Computed values

PBEsol run on hydroxylated (101) face of α-cristobalite SiO2 with 4.9 OH nm⁻² present as single silanols, band of the rock of CH3 bonded to Si (the highest in wavenumber of 3 such; 3 modes per cell) at the reacting site before the step O-SiMe3* + ZrCp(NMe2)3 → O-Zr(C5H5)(NMe2)2* + SiMe3(NMe2) (earlier: SiMe3(NMe2) binds at O-H and loses NMe2 as HNMe2), in-plane cell area of 1.6 nm² (remark: not checked against measurements) finished: infrared intensity (per cell, field normal to the surface) = 50 km/mol
PBEsol run on amorphous InGaZnO4 surface carrying 6.9 × 10¹⁴ OH/cm², band of the antisymmetric deformation of SiH3 bonded to O (one mode per cell) at the reacting site before the step O-H* + O-SiH3* → (O)2SiH2* + H2 (earlier: SiH3(NiPr2) binds at O-H and loses NiPr2 as HNiPr2), in-plane cell area of 1.2 nm² (remark: not checked against measurements; one small patch, and a learned potential made the glass) finished: infrared intensity (per cell, field normal to the surface) = 0.0 km/mol
PBEsol run on otherwise H-covered Si(001)-2×1, band of the umbrella of GeH3 bonded to Ge (one mode per cell) at the reacting site after the step Ge2H6(g) → Ge2H5* + H* (at the two atoms of one dimer (bare Si and bare Si)), 2.4 nm² cell (remark: not checked against measurements; the product may have lower forms; rough, from few k-points) finished: infrared intensity (per cell, summed over both in-plane directions) = 260 km/mol
rev-vdW-DF2 run on a-Si3N4 with NH2 and NH surface densities of 4.3 and 4.3 nm⁻², band of the antisymmetric C-H stretch of CH3 bonded to N (the 3rd highest in wavenumber of 3 such; 3 modes per cell) at the reacting site after the step N-H* + Hf(NMe2)4 → N-Hf(NMe2)3* + HNMe2, in-plane cell area of 1.2 nm² (remark: not checked against measurements; one small patch, and a learned potential made the glass; the product may have lower forms) finished: infrared intensity (per cell, field normal to the surface) = 35 km/mol
r²SCAN+rVV10 run on hydroxyl-terminated monoclinic HfO2(-111) with 2.3 terminal and 2.3 bridged OH per nm², band of the Hf-O stretch of OH bonded to Hf (3 modes per cell), in-plane cell area of 1.3 nm² (remark: not checked against measurements) finished: infrared intensity (per cell, field normal to the surface) = 160 km/mol